First-principles data

Formula; Symmetry; Case; Method; Remark; Result
Rh2Al5; P63/mmc; -; r2SCAN; -; electronic density of states near the Fermi level (within about 0.4 eV) 0.152 states/eV per atom
Fe; Fm-3m; (001)-oriented surface, 13.6 Å thin film; PBE; doubtful; electronic density of states near the Fermi level (within about 0.2 eV) 1.903 states/eV per atom
LaIrGe3; I4mm; point defect As_Ge (5-fold site), 1 out of 15; PET-OMAD-S (machine-learned potential); -; energy of substitution -0.2 eV
Co2AsI; P-6m2; (11-20)-oriented surface, 9.0 Å thin film; PBEsol; -; work function 4.6 eV
AuInTe2; P3m1; -; PBEsol; -; electronic density of states near the Fermi level (within about 0.2 eV) 0.234 states/eV per atom
RbPb2AsBr2; P-6m2; (11-20)-oriented surface, 6.4 Å thin film; optB88-vdW; -; electron affinity 3.8 eV
Ni2AuAlSb2; R3m; -; PBEsol; -; "a-axis length 4.161 Å; cell length c 21.04 Å; crystallographic density D_x 9.238 g/cc; mean nearest-neighbor separation 2.535 Å; minimum distance between any two atoms 2.462 Å"
WMoTe4; C2/m; -; PET-MAD-S 1.6 (machine-learned potential); doubtful: it includes the strain energy of another functional's geometry; ΔH_f -0.2 eV per atom